Simulation summary

| crystal | space group | case | method | formation energy per atom [eV atom⁻¹] |
|---|---|---|---|---|
| LuAl2GaO6 | Cm | - | PBE | -2.84 |
| monoclinic Y$_3$Sc$_3$FeSbP | Pm | - | LDA | -0.72 |
| monoclinic ordered BiSBr$_{0.75}$Cl$_{0.25}$ | Pm | - | PET-MAD-S 1.6+D3(BJ) (machine-learned potential) | -0.82 |
| WMoSi4 | C2/m | - | PBE | -0.41 |
| monoclinic BiSbSeTe$_2$ | Pm | atomically thin sheet, 1 layer thick | PET-OMat-S+D3(BJ) (machine-learned potential) | -0.15 |
| monoclinic HfSn$_2$S$_5$Se | Cm | atomically thin sheet, 1 layer thick | PET-OMAD-S+D3(BJ) (machine-learned potential) | -0.76 |
| GdY5 | Amm2 | - | SevenNet-l3i5 (machine-learned potential) | 0.00 |
| monoclinic ordered IrNiGe$_{0.75}$Si$_{1.25}$ | Pm | - | PET-OMat-S (machine-learned potential) | -0.48 |